Calculations on zinc-blende MgSe (F-43m) (-1.6% biaxial strain in the (001) plane) with DD-r2SCANH yield a theoretical Eg of 4.48 eV. Experimentally, unstrained MgSe (zinc blende, F-43m) has a band gap of 4.05 eV (300 K).

Calculations on Hg4Se3Te (#156) (on the lattice of Cd4Se3Te) with revPBE0 (remark: doubtful: the run may have ended in a false, metastable or unconverged electronic or spin state) yield a theoretical Eg of 0.59 eV.

Calculations on KYSeS (#12) with HISS yield a theoretical Eg of 3.47 eV.

With GW (G0W0 from HSE06), we obtain for SiSe2 (#72) (at 8 GPa) a theoretical Eg of 2.23 eV. Experiment gives SiSe2 (phase not stated) at ambient pressure a band gap of 2.4 eV.

With HSE06, we obtain for LaYBi2 (C2/m) a theoretical Eg of 0.00 eV.

Calculations on Bi2Se3 (#11) with HLE17 yield a theoretical Eg of 1.21 eV. When Bi2Se3 (tetradymite, R-3m) is measured, the band gap is 0.27 eV (298 K).

Calculations on Ba2Sb (#139) (-1% uniaxial strain along [110]) with PBEsol yield a theoretical Eg of 0.00 eV.

Calculations on PbBi2S4 (R-3m) (on the lattice of CaBi2S4) with M05 yield a theoretical Eg of 2.15 eV.

With HISS, we obtain for LaFe2Si2 (#139) a theoretical Eg of 0.00 eV.

With HSE06, we obtain for K3PbSe3 (#12) a theoretical Eg of 1.33 eV.

With DD-RSH-CAM, we obtain for Sb4O4SeS (#6) a theoretical Eg of 3.17 eV.

With DD-PBE0, we obtain for Ba5SrSe2Te4 (#12) a theoretical Eg of 2.77 eV.

Calculations on V4LiCuC2 (#187) (on the lattice of V4AuCuC2) with HISS yield a theoretical Eg of 0.00 eV.

With WC, we obtain for SnSiGe2 (#156) (at 6 GPa) a theoretical Eg of 0.00 eV.

With SCAN, we obtain for TiZrTaSe6 (#156) (+1.5% biaxial strain in the (0001) plane, other dimensions held) a theoretical Eg of 0.00 eV.

Calculations on Hf2Ti2CN3 (P3m1) with HSE06 yield a theoretical Eg of 0.00 eV.